GexPt1−xTe (x = 0.633) (Fm-3m), random solid solution by r2SCAN+rVV10 → alloy formation energy relative to the end members 34.5 meV per atom, solid-solution interaction parameter W 0.297 eV per shared site, density ρ 8.61 g/cm3, departure of the cell volume from Vegard's law (positive if larger) -4.7 %
Zr2.875Rh0.125N4 (Pnma), random solid solution by r2SCAN → alloy formation energy relative to the end members 16.0 meV per atom, solid-solution interaction parameter W 0.933 eV per shared site, total spin moment per atom 0.00 μB/atom, density ρ 6.38 g/cm3, departure of the cell volume from Vegard's law (positive if larger) -0.2 %